DFT results

With r2SCAN with HSE06 band edges, we obtain for MgCuP in #62 a p-type limit of EF − EV of -0.99 eV and an n-type pinning energy below the conduction band minimum of 0.04 eV. With r2SCAN with HSE06 band edges, we obtain for HgRh2Se4 in #227 a p-type limit of EF − EV of -0.05 eV and an n-type pinning energy below the conduction band minimum of -0.15 eV. Calculations on MgTeO4 in #13 with r2SCAN with HSE06 band edges yield a p-type limit of EF − EV of 1.35 eV and an n-type pinning energy below the conduction band minimum of -0.57 eV. Calculations on Ba3SrSb2O9 in #2 with r2SCAN with HSE06 band edges yield a p-type limit of EF − EV of 1.43 eV. Calculations on TiS2 (titanium disulphide) in #166 with r2SCAN+rVV10 with HSE06 band edges yield a p-type limit of EF − EV of 0.13 eV and an n-type pinning energy below the conduction band minimum of -0.45 eV. With r2SCAN with HSE06 band edges, we obtain for Mo2O4(P2O7) in Pnma a p-type limit of EF − EV of 1.79 eV. With r2SCAN with HSE06 band edges, we obtain for orthorhombic strontium hafnium oxide in #62 a p-type limit of EF − EV of 0.97 eV and an n-type pinning energy below the conduction band minimum of 0.08 eV. With r2SCAN with HSE06 band edges, we obtain for HgP2 in #96 a p-type limit of EF − EV of -0.27 eV and an n-type pinning energy below the conduction band minimum of 0.41 eV. With r2SCAN with HSE06 band edges, we obtain for LaTmO3 in Pnma a p-type limit of EF − EV of 0.79 eV and an n-type pinning energy below the conduction band minimum of 1.00 eV. With r2SCAN+rVV10 with HSE06 band edges, we obtain for GaAlTe3 in #9 a p-type limit of EF − EV of -0.17 eV and an n-type pinning energy below the conduction band minimum of 0.02 eV. With r2SCAN with HSE06 band edges, we obtain for anticotunnite dilithium oxide (remark: only lower bounds) a p-type limit of EF − EV of 0.23 eV and an n-type pinning energy below the conduction band minimum of 3.10 eV. With r2SCAN with HSE06 band edges, we obtain for anorthite (CAS2) in #2 (remark: only lower bounds) a p-type limit of EF − EV of 2.40 eV and an n-type pinning energy below the conduction band minimum of 1.00 eV. Calculations on TbBi2O4Br in #123 with r2SCAN with HSE06 band edges yield a p-type limit of EF − EV of 0.69 eV and an n-type pinning energy below the conduction band minimum of -0.68 eV. Calculations on Ga5As3Se3 in #25 with r2SCAN+rVV10 with HSE06 band edges yield a p-type limit of EF − EV of 0.03 eV and an n-type pinning energy below the conduction band minimum of 0.20 eV. Calculations on Ba2Ga6O11 in #58 with r2SCAN with HSE06 band edges yield a p-type limit of EF − EV of 1.01 eV and an n-type pinning energy below the conduction band minimum of 0.02 eV. Calculations on Ti2Ni2GaSb in I-42d with r2SCAN with HSE06 band edges yield a p-type limit of EF − EV of 0.46 eV and an n-type pinning energy below the conduction band minimum of -0.43 eV.